{"compound": "Zr2SeTe3", "space_group": "P3m1", "method": "DFT (PBE)", "remark": "doubtful: it includes the strain energy of another functional's geometry", "energy of formation [eV per atom]": -0.92}
{"compound": "Sn2GeSiO8", "space_group": "I-4", "method": "DFT-LDA", "remark": "doubtful: it includes the strain energy of another functional's geometry", "energy of formation [eV per atom]": -2.10}
{"compound": "TiSnZrSe6", "space_group": "Cm", "method": "DFT-LDA", "remark": "doubtful: it includes the strain energy of another functional's geometry", "energy of formation [eV per atom]": -0.94}
{"compound": "In3Ga3N4As2", "space_group": "P3m1", "method": "DFT (PBE)", "energy of formation [eV per atom]": 0.01}
{"compound": "ScYTa2O8", "space_group": "C2", "method": "DFT (PBEsol)", "energy of formation [eV per atom]": -3.27}
{"compound": "NdFe2Hg4", "space_group": "Pmn21", "method": "DFT (PBE)", "energy of formation [eV per atom]": 0.17}
{"compound": "GeVCSn", "space_group": "R3m", "method": "DFT-LDA", "energy of formation [eV per atom]": 0.48}
{"compound": "TaWN2", "space_group": "P-3m1", "method": "DFT (PBE)", "energy of formation [eV per atom]": -0.57}
{"compound": "Mo3SnTe8", "system": "2D form", "method": "vdW-DF-C09", "energy of formation [eV per atom]": -0.04}
{"compound": "Pd4GeSi", "space_group": "Pmn21", "method": "SevenNet-0 (machine-learned potential)", "energy of formation [eV per atom]": -0.61}
{"compound": "AgCrHfS4", "space_group": "P2/m", "method": "DFT (PBEsol)", "energy of formation [eV per atom]": -0.95}
{"compound": "ZrSSe", "space_group": "P3m1", "method": "DFT-LDA", "remark": "doubtful: it includes the strain energy of another functional's geometry", "energy of formation [eV per atom]": -1.61}
{"compound": "Mo2TiNbN4", "space_group": "Pmmm", "method": "DFT (PBEsol)", "energy of formation [eV per atom]": -0.94}
{"compound": "Fe3Ga", "space_group": "I4/mmm", "method": "PET-OMat-S (machine-learned potential)", "remark": "not the ground state; doubtful: it relaxed to a cell whose proportions differ from the given one's by over 8%", "energy of formation [eV per atom]": -0.10}
{"compound": "TiOS", "space_group": "Cmmm", "method": "vdW-DF-C09", "energy of formation [eV per atom]": -2.44}
{"compound": "CdV2O6", "space_group": "Fm-3m", "method": "DFT (PBE)", "energy of formation [eV per atom]": -1.81}